DFT results

compound & system & theory & remark & result \\
\hline
a-InGaZnO$_{4}$ at a low density of 5.24 g/cm³ & In atom (with a share of the trapped electrons; neighbours O at 2.08, 2.16 and 2.22 Å; nearest metal In at 2.86 Å; 2.65 Å from the defect) at interstitial H (charge -1; as a hydroxyl; nearest metals Zn at 2.4 Å, In at 2.6 Å, In at 3.0 Å, Ga at 3.2 Å and Ga at 3.2 Å) & r2SCAN & a learned potential made the glass; metals trap two of the electrons, and in HSE06 such forms are almost never as stable as charge +1; includes a lasting rearrangement of the glass & n$_{s}$(defect) − n$_{s}$(no defect) within the same atom's sphere 0.14 \\
am-SiO$_{2}$ with 4.1 F per nm² of surface & ligand transfer F* + Hacac → acac* + HF, which hands acac to a top Si atom (originally bonded to 3 O and 1 F), 1.45 nm² cell & transition-state theory on ωB97M-V//r2SCAN+rVV10 & r2SCAN+rVV10 missed its lab check on barriers; a higher saddle may lie on the way; one patch of a glass that a learned potential made & log10 of the pseudo-first-order rate constant in s⁻¹ per free site, from the gas at 1 Torr and 150 °C -5.2; log10 of the pseudo-first-order rate constant in s⁻¹ per free site, from the gas at 1 Torr and 250 °C -4.3; log10 of the pseudo-first-order rate constant in s⁻¹ per free site, from the gas at 1 Torr and 350 °C -3.7; log10 of the kinetic constant in s⁻¹ for the adsorbed molecule passing over the barrier at 150 °C -0.6; log10 of the kinetic constant in s⁻¹ for the adsorbed molecule passing over the barrier at 250 °C 1.7; log10 of the kinetic constant in s⁻¹ for the adsorbed molecule passing over the barrier at 350 °C 3.2 \\